Computed values

Task: estimate the r2SCAN result for hexagonal GaNiDy3S7 [P6_3].
Answer: bulk modulus B0 69 GPa

Q: What does r2SCAN give for rhombohedral Cr2MnCoSe6 [R3]?
A: The bulk modulus B0 is 82 GPa.

Q: What does r2SCAN give for orthorhombic AlNb3B4 [Pmmm]?
A: The bulk modulus B0 is 235 GPa.

Task: estimate the r2SCAN result for cubic Tl18ZnNa14K6 [Pm-3].
Answer: bulk modulus B0 19 GPa

Task: estimate the r2SCAN result for tetragonal ordered Hf0.2Ti0.8Ir [P4/mmm].
Answer: bulk modulus B0 239 GPa

Task: estimate the r2SCAN+rVV10 result for monoclinic Al4BaTe7 [Pc].
Answer: bulk modulus B0 28 GPa

Task: estimate the r2SCAN result for orthorhombic GaCoV2 [Immm].
Answer: bulk modulus B0 174 GPa

Q: What does r2SCAN give for orthorhombic ScYSi2 [Amm2]?
A: The bulk modulus B0 is 98 GPa.

Task: estimate the r2SCAN+rVV10 result for monoclinic C9H7N7 [Pc].
Answer: bulk modulus B0 19 GPa

Task: estimate the r2SCAN result for monoclinic GaInLa2O6 [P2_1/c].
Answer: bulk modulus B0 169 GPa

Task: estimate the r2SCAN result for tetragonal IrSr2C [I-42d].
Answer: bulk modulus B0 51 GPa

Q: What does r2SCAN give for MgPt6Ga [P4/mmm]?
A: The bulk modulus B0 is 223 GPa.

Q: What does r2SCAN give for tetragonal Cu4HfSc [P4/mmm]?
A: The bulk modulus B0 is 129 GPa.

Task: estimate the r2SCAN result for rhombohedral CuPdBaSi [R3m].
Answer: bulk modulus B0 67 GPa

Task: estimate the r2SCAN result for Ag5Au [Cmmm].
Answer: bulk modulus B0 111 GPa

Task: estimate the r2SCAN result for orthorhombic Sr2PN3 [Cmcm].
Answer: bulk modulus B0 110 GPa

Task: estimate the r2SCAN result for monoclinic GeSi2S6 [C2/c].
Answer: bulk modulus B0 28 GPa

Task: estimate the r2SCAN result for trigonal Rb2TiP2O8 [P-3].
Answer: bulk modulus B0 47 GPa

Task: estimate the r2SCAN result for tetragonal SnZn2GeP4 [I-4].
Answer: bulk modulus B0 79 GPa

Task: estimate the r2SCAN result for tetragonal GaNi2LaGe [P4/nmm].
Answer: bulk modulus B0 116 GPa

Q: What does r2SCAN give for Y2Ag3Zn [Pmm2]?
A: The bulk modulus B0 is 72 GPa.

Task: estimate the r2SCAN+rVV10 result for Ca(H2PO2)2 [C2/c].
Answer: bulk modulus B0 22 GPa

Q: What does r2SCAN give for tetragonal Ir3Ti2Ca [P4/mmm]?
A: The bulk modulus B0 is 154 GPa.

Task: estimate the r2SCAN result for tetragonal GaNi9Sb2 [P4/mmm].
Answer: bulk modulus B0 194 GPa

Q: What does r2SCAN give for triclinic TaSeO5 [P1]?
A: The bulk modulus B0 is 38 GPa.

Q: What does r2SCAN give for orthorhombic PtCoMnNb [Pmmm]?
A: The bulk modulus B0 is 191 GPa.

Q: What does r2SCAN give for La5Sn3O [P63/mcm]?
A: The bulk modulus B0 is 61 GPa.

Task: estimate the r2SCAN result for rhombohedral Ru3FeSc2 [R-3m].
Answer: bulk modulus B0 178 GPa

Task: estimate the r2SCAN result for tetragonal SnPd4La2Ge3 [P-4m2].
Answer: bulk modulus B0 112 GPa

Task: estimate the r2SCAN result for V5W2Cr [I4/mmm].
Answer: bulk modulus B0 207 GPa

Q: What does r2SCAN give for rhombohedral SnPd2Sr [R-3m]?
A: The bulk modulus B0 is 61 GPa.

Task: estimate the r2SCAN result for K2PtS2 [Immm].
Answer: bulk modulus B0 40 GPa